DFT results

orthorhombic Ti2AlGe3 (Amm2, #38) | r2SCAN | product of λ and the phonons' mean square energy 142 meV² | logarithmic mean energy of the phonons that couple in r2SCAN, with any correction for spin-orbit coupling 22.5 meV
monoclinic Sr7Pd5 (C2/m, #12) | r2SCAN | product of λ and the phonons' mean square energy 15.7 meV² | logarithmic mean energy of the phonons that couple in r2SCAN, with any correction for spin-orbit coupling 6.3 meV
SrErCd4 (P6/mmm) | r2SCAN | product of λ and the phonons' mean square energy 31.9 meV² | logarithmic mean energy of the phonons that couple in r2SCAN 8.5 meV
cubic Cu7Ag (Fm-3m, #225) | r2SCAN | product of λ and the phonons' mean square energy 50 meV² | logarithmic mean energy of the phonons that couple in r2SCAN, with any correction for spin-orbit coupling 16.7 meV
Mg2Cu3Be (P63/mmc) | r2SCAN | product of λ and the phonons' mean square energy 237.6 meV² | logarithmic mean energy of the phonons that couple in r2SCAN, with any correction for spin-orbit coupling 22.7 meV
D022-TiGa3 (I4/mmm, #139) | r2SCAN | product of λ and the phonons' mean square energy 110 meV² | logarithmic mean energy of the phonons that couple in r2SCAN, with any correction for spin-orbit coupling 18.8 meV
NiPdSi2 (Pmc21) | r2SCAN | product of λ and the phonons' mean square energy 195 meV² | logarithmic mean energy of the phonons that couple in r2SCAN 19.6 meV
Ca2Pt2Cu (Immm) | r2SCAN | product of λ and the phonons' mean square energy 40.1 meV² | logarithmic mean energy of the phonons that couple in r2SCAN 11.3 meV